Simulation summary

We ran PBEsol on HSE06 geometries on the Siᵢ defect in beta-silicon carbide (3C polytype, charge +3, spin 1/2, about C3v symmetry, nucleus: C with 4 Si at 1.87 to 1.89 Å, 6.45 Å from the atom with the most spin, mean of 6 alike) (remark: the cell is far too small for this state) and found that its isotropic ¹³C hyperfine coupling constant is 16.6 MHz, its dipolar ¹³C hyperfine coupling constant T (A∥ = a_iso + 2T) is -0.01 MHz and its integrated spin magnetization in the atom's Voronoi volume is 0.003 electrons.

When N on C's site next to S on C's site in C (Fd-3m) (charge +2, spin 1/2, about C3v symmetry, nucleus: C with 3 C at 1.52 to 1.53 Å and 1 S at 1.68 Å, 2.95 Å from the atom with the most spin, mean of 3 alike) is calculated with HSE06, the isotropic ¹³C hyperfine coupling constant is -6.59 MHz, the dipolar ¹³C hyperfine coupling constant T (A∥ = a_iso + 2T) is 1.43 MHz, the integrated spin magnetization in the atom's Voronoi volume is 0.005 electrons, the s-projected spin magnetization within the atom's PAW sphere is -0.001 electrons and the Np↑ − Np↓ in the atom's PAW sphere is -0.007 electrons.